| Compound | Space group | Method | Average volume per atom [Å³/atom] |
|---|---|---|---|
| Cu2K5Cl8 | Immm, No. 71 | r2SCAN+rVV10 | 29.7 |
| Al2Ni3Mn | P-3m1, No. 164 | r2SCAN meta-GGA | 11.9 |